α-cristobalite SiO2(101) with 4.9 single silanols per nm², etch step (*O)SiF2(CH3) + H2O(g) → *OH + SiF2(CH3)(OH)(g) (H2O breaking the last Si-O back bond), 1.63 nm² cell / transition-state theory on RPBE//r2SCAN+rVV10 (remark: r2SCAN+rVV10 missed its lab check on barriers) / log10 of the rate of passage through the TS in s⁻¹ per free site from the gas-phase reactant at 1 Torr and 25 °C: -20.4 / log10 of the rate of passage through the TS in s⁻¹ per free site from the gas-phase reactant at 1 Torr and 250 °C: -11.0 / log10 of the rate of passage through the TS in s⁻¹ per free site from the gas-phase reactant at 1 Torr and 600 °C: -5.9 / log₁₀[k(25 °C)/s⁻¹] for reaction from the adsorbed complex: -13.0 / log₁₀[k(250 °C)/s⁻¹] for reaction from the adsorbed complex: -2.5
H-covered Si(110) surface, apart from the reacting sites, reaction Si2H6(g) → Si2H5* + H* (dissociative adsorption) at two top atoms that face each other across a trough (bare Si and bare Si), 1.25 nm² surface cell / transition-state theory on rev-vdW-DF2//r2SCAN+rVV10 (remark: r2SCAN+rVV10 missed its lab check on barriers; a barrierless path may exist) / log rate (base 10, s⁻¹ per free site) with the gas at 1 Torr as the initial state, at 400 °C: 4.2 / log rate (base 10, s⁻¹ per free site) with the gas at 1 Torr as the initial state, at 600 °C: 3.9 / log rate (base 10, s⁻¹ per free site) with the gas at 1 Torr as the initial state, at 800 °C: 3.8 / log rate (base 10, s⁻¹ per free site) with the gas at 1 Torr as the initial state, at 1000 °C: 3.7
Si0.5Ge0.5(100)-(2×1), with one H on each dimer atom, etch step H2O2(g) → H2O (near the surface, with no covalent bond to it) + O (on the site's neighbour Si and a further Ge), with the surface's Si-Ge parted (the first reaction of H2O2 near the Si-Si back bond of (*Ge)(*GeH)(*Si)SiH), near the site: one Si that starts bonded to Si at 2.36, Si at 2.36, Si at 2.39 and Ge at 2.41 Å, 1.22 nm² cell / transition-state theory on HSE06-D3(BJ)//r2SCAN+rVV10 (remark: r2SCAN+rVV10 missed its lab check on barriers; another bond may react more easily; one random arrangement of the alloy) / log10 of the rate of passage through the TS in s⁻¹ per free site from the gas-phase reactant at 1 Torr and 25 °C: -11.6 / log10 of the rate of passage through the TS in s⁻¹ per free site from the gas-phase reactant at 1 Torr and 250 °C: -5.4 / log10 of the rate of passage through the TS in s⁻¹ per free site from the gas-phase reactant at 1 Torr and 600 °C: -1.8 / log₁₀[k(25 °C)/s⁻¹] for reaction from the adsorbed complex: -5.5 / log₁₀[k(250 °C)/s⁻¹] for reaction from the adsorbed complex: 2.2 / log₁₀[k(600 °C)/s⁻¹] for reaction from the adsorbed complex: 6.4
Ge(001) surface with a 2×1 surface unit cell and H termination, reaction SiH3CH3(g) + H* → SiH2CH3* + H2(g) (exchange with a surface group; the two bonds swap partners) at a surface Ge atom, 2.56 nm² surface cell / transition-state theory on r2SCAN+rVV10 (remark: not checked against measurements) / log rate (base 10, s⁻¹ per free site) with the gas at 1 Torr as the initial state, at 300 °C: -15.5 / log rate (base 10, s⁻¹ per free site) with the gas at 1 Torr as the initial state, at 400 °C: -12.7 / log rate (base 10, s⁻¹ per free site) with the gas at 1 Torr as the initial state, at 500 °C: -10.7 / lg(k/s⁻¹), adsorbed state → TS, at 300 °C: -6.9 / lg(k/s⁻¹), adsorbed state → TS, at 400 °C: -4.0 / lg(k/s⁻¹), adsorbed state → TS, at 500 °C: -1.9